Calculated properties

| Compound | Space group | Theory | Result |
|---|---|---|---|
| hexagonal TaCaN2 | #194 | r²SCAN+rVV10 | ratio of the two largest principal plasma energies (smaller/larger) 1 |
| monoclinic FeLi2O3 | #12 | DFT-r2SCAN | mass per unit volume 3.98 g cm⁻³; formation energy ΔEcp relative to the most competing phases 37 meV/atom; cohesive energy of the solid 4.59 eV per atom |